DFT results

r2SCAN+rVV10 run on rocksalt tantalum carbide (Fm-3m) finished: calculated band gap = 0.00 eV
hybrid DFT (HSE06) run on MgY2S3 (P-3m1), (10-10) surface, 9.8 Å film finished: calculated band gap = 0.00 eV
optPBE-vdW run on monoclinic AlGa4P3Sb2 (Cm) finished: calculated band gap = 0.59 eV
HSE12s run on monoclinic Pd2PtCo3(100) slab (C2/m), 21.9-Å-thick slab finished: calculated band gap = 0.00 eV